Computed values

1. Ir(CH2CHCH2)3/N2H4 thermal ALD process for Ir on Ir(111), doses: 10 Pa for 2 s then 100 Pa for 10 s, with 5 s purges: a mean-field microkinetic model on optB88-vdW//rev-vdW-DF2 (worse than guessing on published processes) (remark: this model missed its lab check; the precursor already loosens a ligand as it lands; the model has no sink for the precursor's carbon, so any that stays limits growth; no growth of Ir, with solid C favoured; that may be false, as this functional puts deposition too far uphill; not yet steady) net Ir atom uptake per ALD cycle at 100 °C 0.014 atoms/nm²